compound; space group; method; remark; result
Nb4Ga2GeC; P-3m1; r²SCAN; -; formation energy -0.38 eV/atom
Cd₄SnS₅; R3̄m; GGA-PBEsol; -; density of states within about 0.2 eV of the Fermi level 0.102 states/eV per atom
Rb2CuBr7; I4/mmm; HSE; doubtful; hole mass (harmonic mean over directions) 1.028 m_e
HfCo₅; F4̄3m; HISS; -; "density of states within about 0.2 eV of the Fermi level 0.437 states/eV per atom; spin polarisation near the Fermi level -4.06 %; largest spin moment on one atom 1.966 μB"